Cs2RbInF6 (space group Fm-3m)
functional: PET-OMat-S (machine-learned potential)
volume: 22 Å³ per atom

monoclinic Al<sub>6</sub>PAs<sub>2</sub>Sb<sub>3</sub> (space group Pm)
functional: PBEsol
E<sub>form</sub>: -0.3 eV atom⁻¹

ZrTiN2 (space group P4/mmm)
functional: HSE06
computed E<sub>g</sub>: 0.0 eV

trigonal SnBiBr (space group P3m1)
functional: LDA
remark: doubtful: it includes the strain energy of another functional's geometry
E<sub>form</sub>: -0.3 eV atom⁻¹

trigonal CdHgZn<sub>2</sub>S<sub>4</sub> (space group P3m1), -1.2% isotropic strain within the (0001) plane
functional: SevenNet-0 (machine-learned potential)
wavenumber of the lowest-lying optical phonon at the Brillouin zone centre (negative if imaginary): 31.73 cm⁻¹

tetragonal LaScPb (space group I4/mmm)
functional: PET-OMAD-S (machine-learned potential)
K<sub>0</sub>: 50 GPa

MgCu2-type CaAl<sub>2</sub>, at p = 0.5 GPa
functional: PBEsol
computed E<sub>g</sub>: 0.0 eV

orthorhombic Ga<sub>3</sub>AlP<sub>2</sub>Sb<sub>2</sub> (space group Pmm2)
functional: AM05
remark: doubtful: the gap is so narrow that the bands may be inverted
m<sub>e</sub>*: 0.06 m_0

ReNbS<sub>2</sub>Te<sub>2</sub>, two-dimensional crystal, +3.6% equibiaxial in-plane strain
functional: HSE06
remark: doubtful
E<sub>vac</sub> − E<sub>VBM</sub>: 4.6 eV

tetragonal LiAuSb (space group P4/nmm), -3% isotropic strain within the (100) plane
functional: PBEsol
volume: 21 Å³ per atom

trigonal Tl<sub>4</sub>Ga<sub>4</sub>SSe<sub>7</sub> (space group P3m1)
functional: HSE06@PBE
computed E<sub>g</sub>: 0.3 eV

tetragonal La<sub>2</sub>PdCuSb<sub>4</sub> (space group P-4m2)
functional: PBEsol
volume: 24 Å³ per atom

YAl3B2N6 (space group P3m1)
functional: PBE
computed E<sub>g</sub>: 2.3 eV

SnWS4 (space group P2/m)
functional: LDA
remark: doubtful: it includes the strain energy of another functional's geometry
E<sub>form</sub>: -0.5 eV atom⁻¹

tetragonal Zn<sub>2</sub>MgWO<sub>6</sub> (space group I4/m)
functional: PBE
remark: without LO-TO splitting
ω<sub>max</sub>(Γ): 959 cm⁻¹

HfZr2SiO8 (space group C2/m), -1% uniaxial strain along [100]
functional: PBEsol
wavenumber of the lowest-lying optical phonon at the Brillouin zone centre (negative if imaginary): 28.43 cm⁻¹
average electronic part of the relative permittivity: 4.842
n<sub>∞</sub> (orientational average): 2.200